Simulation summary

compound, case, functional, remark, result
a-InZnO (In:Zn = 1:2), "O atom (bonded to 4 In; 3.65 Å from the defect) at interstitial H (charge -1; as H on metal; nearest metals Zn at 1.6 Å, In at 1.9 Å, Zn at 2.1 Å, Zn at 2.6 Å and Zn at 3.2 Å)", HSE06 on r²SCAN geometries, "such values missed their lab check; a learned potential made the glass; usually not the lowest form at this charge; the sign means little, as η is near 1", quadrupole coupling C_Q of ¹⁷O 0.85 MHz
a-InZnO (In:Zn = 5:1), "O atom (bonded to 3 In; 2.89 Å from the defect) at an O vacancy holding two H (charge 0; as two H on metals; the missing O was bonded to 3 In; nearest metals In at 1.8 Å, In at 2.2 Å, In at 2.3 Å, In at 3.1 Å and In at 3.3 Å)", r2SCAN, such values missed their lab check; a learned potential made the glass; includes a lasting rearrangement of the glass, quadrupole coupling C_Q of ¹⁷O 5.73 MHz; field-gradient asymmetry η 0.18
amorphous In-Ga-Zn oxide (In:Ga:Zn = 3:1:1), "O atom (bonded to 2 In and 1 Ga at 1.86 to 2.18 Å) (the higher in coupling of 2 such), defect-free, quenched sample 5", HSE06 on r²SCAN geometries, such values missed their lab check; a learned potential made the glass, quadrupole coupling C_Q of ¹⁷O 5.23 MHz
a-InZnO (In:Zn = 1:5), "O atom (bonded to 1 In and 3 Zn; 3.89 Å from the defect) at interstitial H (charge +1; as a hydroxyl; nearest metals Zn at 2.4 Å, Zn at 2.4 Å, Zn at 2.5 Å, Zn at 2.8 Å and Zn at 2.8 Å)", HSE06 on r²SCAN geometries, such values missed their lab check; a learned potential made the glass, quadrupole coupling C_Q of ¹⁷O 3.54 MHz
a-InGaO (In:Ga = 2:1), "O atom (bonded to 3 In; 3.31 Å from the defect) at an O vacancy holding one H (charge -1; as H on metal; the missing O was bonded to 2 In and 1 Ga; nearest metals In at 1.6 Å, Ga at 1.8 Å, In at 2.2 Å, In at 3.5 Å and In at 3.5 Å)", LAK on r²SCAN geometries, "such values missed their lab check; a learned potential made the glass; it may ionize in a larger cell; metals trap two of the electrons, and in HSE06 such forms are almost never as stable as charge +1", quadrupole coupling C_Q of ¹⁷O 2.89 MHz
a-InGaZnO4 obtained at a quenching rate of 3 K ps⁻¹, "O atom (bonded to 1 In and 3 Zn; 3.78 Å from the defect) at an O vacancy (charge 0; the missing O was bonded to 2 In and 2 Zn; nearest metals In at 1.9 Å, In at 1.9 Å, Zn at 2.2 Å, Zn at 2.3 Å and Ga at 3.4 Å)", HSE06 on r²SCAN geometries, such values missed their lab check; a learned potential made the glass, quadrupole coupling C_Q of ¹⁷O -3.19 MHz
amorphous In-Ga oxide (In:Ga = 1:1), "O atom (bonded to 1 In and 2 Ga; 3.84 Å from the defect) at interstitial H (charge -1; as a hydroxyl; nearest metals Ga at 2.4 Å, Ga at 2.6 Å, Ga at 2.6 Å, In at 2.7 Å and In at 3.4 Å)", LAK on r²SCAN geometries, "such values missed their lab check; a learned potential made the glass; metals trap two of the electrons, and in HSE06 such forms are almost never as stable as charge +1", quadrupole coupling C_Q of ¹⁷O 4.65 MHz
a-InZnO (In:Zn = 1:1), "O atom (bonded to 2 In and 2 Zn; 3.53 Å from the defect) at an O vacancy (charge +2; the missing O was bonded to 1 In and 2 Zn; nearest metals Zn at 2.0 Å, In at 2.1 Å, Zn at 2.4 Å, Zn at 3.4 Å and Zn at 3.4 Å)", LAK on r²SCAN geometries, such values missed their lab check; a learned potential made the glass; includes a lasting rearrangement of the glass, quadrupole coupling C_Q of ¹⁷O -3.08 MHz
amorphous Ga-Zn oxide (Ga:Zn = 2:1), "O atom (bonded to 2 Ga and 1 Zn; 3.81 Å from the defect) at interstitial H (charge -1; as a hydroxyl; nearest metals Ga at 2.4 Å, Zn at 2.5 Å, Zn at 2.7 Å, Ga at 3.2 Å and Ga at 3.2 Å)", HSE06 on r²SCAN geometries, such values missed their lab check; a learned potential made the glass; metals trap two of the electrons, quadrupole coupling C_Q of ¹⁷O 5.16 MHz
a-InGaZnO (In:Ga:Zn = 1:2:1), "O atom (bonded to 3 Ga; 2.66 Å from the defect) at an O vacancy (charge 0; the missing O was bonded to 1 In, 1 Ga and 1 Zn; nearest metals Ga at 1.6 Å, Zn at 1.8 Å, In at 2.5 Å, Zn at 3.2 Å and Ga at 3.3 Å)", LAK on r²SCAN geometries, such values missed their lab check; a learned potential made the glass, quadrupole coupling C_Q of ¹⁷O 4.67 MHz
a-InGaO (In:Ga = 3:1), "O atom (bonded to 4 In at 2.13 to 2.31 Å), quenched structure 7, no defects", r2SCAN, "such values missed their lab check; a learned potential made the glass; the sign means little, as η is near 1", quadrupole coupling C_Q of ¹⁷O -1.90 MHz; field-gradient asymmetry η 0.94
a-GaZnO (Ga:Zn = 5:1), "O atom (bonded to 1 Ga and 2 Zn; 3.18 Å from the defect) at an O vacancy (charge +2; the missing O was bonded to 3 Ga; nearest metals Ga at 2.3 Å, Ga at 2.3 Å, Ga at 2.9 Å, Ga at 3.0 Å and Zn at 3.3 Å)", r2SCAN, "such values missed their lab check; a learned potential made the glass; includes a lasting rearrangement of the glass; the sign means little, as η is near 1", quadrupole coupling C_Q of ¹⁷O 5.24 MHz; field-gradient asymmetry η 0.94
a-InGaZnO (In:Ga:Zn = 5:1:6), "O atom (bonded to 2 In and 1 Ga at 1.81 to 2.13 Å), quenched structure 6, no defects", r2SCAN, such values missed their lab check; a learned potential made the glass, quadrupole coupling C_Q of ¹⁷O 4.66 MHz; field-gradient asymmetry η 0.46
a-InGaZnO (In:Ga:Zn = 3:2:1), "O atom (bonded to 3 In; 3.18 Å from the defect) at an O vacancy (charge 0; the missing O was bonded to 2 In, 1 Ga and 1 Zn; nearest metals In at 1.7 Å, Ga at 1.8 Å, Zn at 2.2 Å, In at 2.4 Å and In at 3.4 Å)", HSE06 on r²SCAN geometries, such values missed their lab check; a learned potential made the glass, quadrupole coupling C_Q of ¹⁷O 6.14 MHz
a-InGaZnO (In:Ga:Zn = 3:1:2), "O atom (bonded to 1 In, 1 Ga and 1 Zn; 2.93 Å from the defect) at an O vacancy holding one H (charge +1; as H on metal; the missing O was bonded to 1 In and 2 Zn; nearest metals Zn at 1.9 Å, Zn at 2.0 Å, In at 2.1 Å, In at 3.3 Å and Ga at 3.4 Å)", r2SCAN, "such values missed their lab check; a learned potential made the glass; the sign means little, as η is near 1", quadrupole coupling C_Q of ¹⁷O 3.91 MHz; field-gradient asymmetry η 0.97
amorphous In-Ga-Zn oxide (In:Ga:Zn = 2:3:1), "O atom (bonded to 1 In, 2 Ga and 1 Zn; 2.90 Å from the defect) at interstitial H (charge -1; as H on metal; nearest metals In at 1.8 Å, In at 2.1 Å, Ga at 2.7 Å, Ga at 2.8 Å and In at 3.2 Å)", r2SCAN, "such values missed their lab check; a learned potential made the glass; the structure isn't a minimum in HSE06; usually not the lowest form at this charge; includes a lasting rearrangement of the glass; the sign means little, as η is near 1", quadrupole coupling C_Q of ¹⁷O -2.61 MHz; field-gradient asymmetry η 0.93
a-InZnO (In:Zn = 1:3), "O atom (bonded to 4 Zn; 3.87 Å from the defect) at interstitial H (charge +1; as a hydroxyl; nearest metals Zn at 2.4 Å, Zn at 2.4 Å, Zn at 2.6 Å, In at 2.6 Å and In at 2.9 Å)", r2SCAN, "such values missed their lab check; a learned potential made the glass; the sign means little, as η is near 1", quadrupole coupling C_Q of ¹⁷O 2.59 MHz; field-gradient asymmetry η 0.98
a-InGaZnO (In:Ga:Zn = 1:1:2), "O atom (bonded to 2 In and 2 Zn; to 2 In and 1 Zn without the defect; 2.75 Å from the defect) at an O vacancy holding two H (charge 0; as two H on metals; the missing O was bonded to 1 In, 1 Ga and 2 Zn; nearest metals In at 2.1 Å, Zn at 2.1 Å, Zn at 2.1 Å, Ga at 2.5 Å and Zn at 3.4 Å)", LAK on r²SCAN geometries, such values missed their lab check; a learned potential made the glass, quadrupole coupling C_Q of ¹⁷O 3.23 MHz
glassy In2O3, "O atom (bonded to 4 In at 2.07 to 2.41 Å), quenched structure 7, no defects", HSE06 on r²SCAN geometries, such values missed their lab check; a learned potential made the glass, quadrupole coupling C_Q of ¹⁷O -3.30 MHz
a-GaZnO (Ga:Zn = 1:5), "O atom (bonded to 4 Zn; 3.60 Å from the defect) at interstitial H (charge -1; as a hydroxyl; nearest metals Zn at 2.5 Å, Zn at 2.5 Å, Zn at 2.6 Å, Zn at 2.6 Å and Zn at 2.9 Å)", r2SCAN, "such values missed their lab check; a learned potential made the glass; it may ionize in a larger cell; metals trap two of the electrons, and in HSE06 such forms are almost never as stable as charge +1; includes a lasting rearrangement of the glass", quadrupole coupling C_Q of ¹⁷O -2.35 MHz; field-gradient asymmetry η 0.20
amorphous In-Ga-Zn oxide (In:Ga:Zn = 2:1:3), "O atom (bonded to 4 Zn at 1.94 to 2.17 Å), defect-free, quenched sample 7", r2SCAN, such values missed their lab check; a learned potential made the glass, quadrupole coupling C_Q of ¹⁷O 3.46 MHz; field-gradient asymmetry η 0.44
a-InGaZnO (In:Ga:Zn = 1:3:6), "O atom (bonded to 4 Zn; 3.04 Å from the defect) at an O vacancy (charge 0; the missing O was bonded to 2 Ga and 2 Zn; nearest metals Ga at 1.5 Å, Zn at 1.6 Å, Zn at 2.3 Å, Ga at 2.7 Å and Ga at 3.5 Å)", LAK on r²SCAN geometries, such values missed their lab check; a learned potential made the glass, quadrupole coupling C_Q of ¹⁷O 1.39 MHz
a-InGaZnO (In:Ga:Zn = 2:1:2), "O atom (bonded to 2 In and 2 Zn; 3.37 Å from the defect) at interstitial H (charge +1; as a hydroxyl; nearest metals In at 2.6 Å, Zn at 2.7 Å, In at 2.7 Å, Ga at 2.7 Å and In at 3.0 Å)", HSE06 on r²SCAN geometries, such values missed their lab check; a learned potential made the glass, quadrupole coupling C_Q of ¹⁷O -1.22 MHz
a-InGaO (In:Ga = 1:2), "O atom (bonded to 2 In and 1 Ga; 3.34 Å from the defect) at an O vacancy (charge +2; the missing O was bonded to 3 Ga; nearest metals Ga at 2.1 Å, Ga at 2.4 Å, Ga at 2.5 Å, In at 3.2 Å and Ga at 3.3 Å)", r2SCAN, such values missed their lab check; a learned potential made the glass, quadrupole coupling C_Q of ¹⁷O 5.13 MHz; field-gradient asymmetry η 0.44